Computed values

Q: What does PBEsol give for ordered Al₀.₇₅In₀.₂₅O in Amm2 (remark: doubtful: the cell and its end members may not have kept one structure)?
A: The mixing enthalpy with respect to I4/mmm InO and I4/mmm AlO is -21.05 meV/atom.

Q: What does PBEsol give for PdFe₂Ti₃ in P4/mmm?
A: The elastic stiffness coefficient c33 is 294.5 GPa, the elastic stiffness coefficient c44 is 66.17 GPa, the Hill-averaged Poisson ratio is 0.329, the polycrystalline longitudinal sound velocity is 6.239 km s⁻¹, the polycrystalline transverse sound velocity is 3.148 km s⁻¹ and the elastic Debye temperature θ_D is 442.9 K.

Task: estimate the r2SCAN+SOC result for a chlorine atom occupying a selenium lattice site (ClSe) (site 1 of 5) in ordered PtS₀.₂₅Se₁.₂₅Te₀.₅ in P3m1 (1 of 15 replaced).
Answer: N(E) within ~0.4 eV of E_F 0.318 states/eV per atom

Task: estimate the optB88-vdW result for Ni₅CoFe₂ in Cmmm (remark: doubtful: it includes the strain energy of another functional's geometry).
Answer: mixing enthalpy with respect to Cmmm Co₃Ni₅ and Cmmm Fe₃Ni₅ -34.52 meV/atom

Task: estimate the r2SCAN result for PbSr₂C₃O₉ in C2 (remark: doubtful: the cell and its end members may not have kept one structure).
Answer: mixing enthalpy with respect to R32 PbCO₃ and R32 SrCO₃ -5.399 meV/atom

Q: What does r2SCAN give for Ga₅N₂P₃ in Cm?
A: The a is 6.238 Å, the lattice constant b is 3.601 Å and the c lattice constant is 14.88 Å.

Q: What does r2SCAN give for a nitrogen atom occupying a boron lattice site (NB) in AlB2-type ScB₂ (1 of 16 replaced)?
A: The N(E) within ~0.4 eV of E_F is 0.260 states/eV per atom.

Task: estimate the HSE06 result for ordered CaMg₅Al₁.₅Ga₀.₅ in C2 (remark: doubtful: the cell and its end members may not have kept one structure).
Answer: mixing enthalpy with respect to Immm CaMg₅Ga₂ and Immm CaMg₅Al₂ 10.21 meV/atom

Task: estimate the GW (G0W0@r2SCAN) result for a tin atom occupying a germanium lattice site (SnGe) in GeSi₁₁ in R3 (1 of 4 replaced).
Answer: calculated max. energy gap near E_F 0.878 eV and calculated energy gap between occupied and unoccupied states 0.878 eV

Task: estimate the HSE06 result for Sn₂RhCa(0 0 1) surface in Cmcm (thickness t = 7.5 Å) (remark: doubtful).
Answer: N(E) within ~0.2 eV of E_F 0.349 states/eV per atom

Task: estimate the LDA result for a neutral Cd vacancy (site 1 of 3) in Cd3ZnS4 in R3m (32-atom cell, from the pure elements) (remark: doubtful: it includes the strain energy of another functional's geometry).
Answer: E_f 4.09 eV

Task: estimate the EV93 result for ZnTi₂Zr₃(1 1 0) surface in P4/mmm (thickness t = 6.4 Å).
Answer: WF 3.46 eV

Task: estimate the HSE06 result for a neutral vacant lead site (VPb) (site 1 of 6) in ordered PbS₀.₅Se₀.₅ in Pm (pure-element reservoirs, 24-atom supercell) (remark: doubtful: it includes the strain energy of another functional's geometry).
Answer: E_f 2.45 eV

Q: What does MACE-MPA-0 (machine-learned potential) give for In₂Pt₈Ni₅Fe in Fmmm?
A: The volume per atom is 14.6 Å3/atom.

Q: What does r2SCAN+SOC give for Bi₂In₃La(0 0 1) surface in C2/c (thickness t = 4.6 Å)?
A: The WF is 4.13 eV.

Q: What does vdW-DF-cx give for CaFePN in P4/nmm?
A: The N(E) within ~0.2 eV of E_F is 0.323 states/eV per atom.

Q: What does HSE06 give for a cadmium atom occupying an aluminum lattice site (CdAl) in AlPd₃Pt₄ in C2/m (1 of 4 replaced)?
A: The N(E) within ~0.4 eV of E_F is 0.740 states/eV per atom.

Task: estimate the BEEF-vdW result for Ti₂C in Pnma (remark: doubtful: it includes the strain energy of another functional's geometry).
Answer: formation energy per atom -0.65 eV per atom

Q: What does PBEsol give for Ta₂AlScO₈(1 0 0) surface in Cmmm (thickness t = 9.7 Å)?
A: The conduction band minimum below the vacuum level is 6.09 eV.

Q: What does HSE06 give for a neutral tin self-interstitial (Snᵢ) in Sn₃Pd₄LaBa₂ in P4̄m2 (30 atoms per supercell)?
A: The N(E) within ~0.4 eV of E_F is 0.444 states/eV per atom.

Q: What does DD-RSH-CAM give for P substituting for Mg in MgO2 in Pa-3 (1 in 8)?
A: The total spin moment m_s of the cell is 3 μB and the largest single-site spin moment (m_max) is 0.624 μB.

Q: What does r2SCAN+D3(BJ)-ATM give for a neutral vacant tantalum site (Va(Ta)) (site 2 of 2) in V₃NbTa₂N₆ in P6̄ (36 atoms per supercell)?
A: The N(E) within ~0.4 eV of E_F is 0.262 states/eV per atom.

Task: estimate the AM05 result for a palladium atom occupying a silver lattice site (PdAg) in chalcopyrite AlAgSe₂ (1 of 10 replaced).
Answer: total spin moment m_s of the cell 0.999 μB and largest single-site spin moment (m_max) 0.495 μB

Q: What does rVV10 give for a gadolinium atom occupying a tantalum lattice site (GdTa) (site 2 of 2) in 6R-TaSe₂ in R3m (1 of 8 replaced)?
A: The N(E) within ~0.4 eV of E_F is 0.498 states/eV per atom, the spin polarization near E_F is 4.40 %, the total spin moment m_s of the cell is 7.297 μB and the largest single-site spin moment (m_max) is 6.969 μB.